Calculated properties

| crystal | space group | system | theory | workfunction [eV] | experiment |
|---|---|---|---|---|---|
| NdNi4Cd | F-43m | (311) surface, ending in Ni over Nd | DFT (r2SCAN) | 3.51 | - |
| Fe3CoSi4 | R3 | (10-11) surface, ending in Fe over Si and FeSi | DFT (r2SCAN) | 4.30 | - |
| SrMg4Ga | Cmcm | (010) face, 2 Mg termination above Mg | DFT (r2SCAN) | 3.46 | - |
| Ti3CO2 | Fddd | (010) face, Ti termination above TiCO2 | DFT (r2SCAN) | 2.50 | - |
| Ho3Ru2Ge3 | Cmcm | (001) face, Ho termination above Ru | DFT (r2SCAN) | 3.12 | - |
| Nb3VSn2C2 | P3m1 | (0001) face, Nb termination above C and V | DFT (r2SCAN) | 4.80 | - |
| epsilon1-Cu3Ge | Pmmn | (100) surface, ending in Cu3Ge over Cu3Ge | DFT (r2SCAN) | 4.83 | Cu3Ge (Pmmn): work function 4.47 eV (epitaxial film on sapphire, average value, Kelvin probe force microscopy) |
| Co2AuGe4 | R-3m | (10-14) face, half a layer of Au termination above Ge | DFT (r2SCAN) | 4.70 | - |
| Sn5Se6 | C2/m | (10-1) face, Sn5Se6 termination above Sn5Se6 | r²SCAN+rVV10 | 4.67 | - |
| NbPd3Zn2 | P4/mmm | (001) surface, ending in Zn over Pd and Zn | DFT (r2SCAN) | 3.65 | - |
| Ti8ON4 | P-4m2 | (101) face, Ti2ON termination above Ti2N2 | DFT (r2SCAN) | 2.80 | - |
| ScAlGe | Cmcm | (001) face, Al termination above ScGe | DFT (r2SCAN) | 4.27 | - |
| SrRuO3 | R-3c | (01-12) surface, ending in SrO over O | DFT (r2SCAN) | 2.06 | SrRuO3 (Pnma): work function 4.95 eV |
| NdCr4Al8 | I4/mmm | (110) face, 2 Al termination above 2 Al and 2 Cr | DFT (r2SCAN) | 4.14 | - |
| CaNi2Ge2 | I4/mmm | (101) face, Ca termination above Ni | DFT (r2SCAN) | 2.35 | - |
| Mn2Al3 | P4132 | (100) face, half a layer of Al termination above Mn | DFT (r2SCAN) | 4.19 | - |
| MgNi6Si6 | P6/mmm | (10-10) face, MgNi2Si2 termination above 2 Si | DFT (r2SCAN) | 4.12 | - |
| TiCuB | Cmcm | (110) face, Cu termination above B | DFT (r2SCAN) | 4.31 | - |
| Sc5Rh2In4 | Pbam | (010) face, half a layer of Sc termination above In | DFT (r2SCAN) | 3.63 | - |
| α-La | - | (10-12) face, La termination above 2 La | DFT (r2SCAN) | 2.89 | La (α, hexagonal, P63/mmc): work function 3.5 eV |
| NaCl-type SnP | - | (110) face, SnP termination above SnP | DFT (r2SCAN) | 4.67 | - |
| Ru2B3 | P63/mmc | (10-10) surface, ending in Ru2B3 over Ru2B3 | DFT (r2SCAN) | 5.02 | - |
| MnRhGe | Ima2 | (011) surface, ending in half a plane of Mn over 2 Ge | DFT (r2SCAN) | 4.52 | - |
| CaCuO2 | P4/mmm | (100) face, CaO termination above CuO | DFT (r2SCAN) | 3.23 | - |
| Pr3Tl5 | Cmcm | (110) face, Tl termination above Pr | DFT (r2SCAN) | 3.72 | - |
| Sc6CN2 | C2/m | (20-1) surface, ending in 3 Sc over CN2 | DFT (r2SCAN) | 4.41 | - |
| HfZr4C5 | I4/mmm | (101) face, half a layer of Zr termination above C, Zr, C and Hf | DFT (r2SCAN) | 3.32 | - |
| V7Sn | I4/mmm | (001) face, 2 V termination above 2 V and 2 V | DFT (r2SCAN) | 3.84 | - |
| Zr2Cu2Si2AsP | P4mm | (101) surface, ending in half a plane of As over P | DFT (r2SCAN) | 5.36 | - |
| Ni5Pt2 | C2/m | (100) face, Ni termination above Ni and Pt | DFT (r2SCAN) | 4.62 | - |
| LaVGe3 | P63/mmc | (10-11) surface, ending in 2 Ge over V | DFT (r2SCAN) | 4.73 | - |
| MgZr4C3 | R-3m | (0001) surface, ending in Zr over C | DFT (r2SCAN) | 4.56 | - |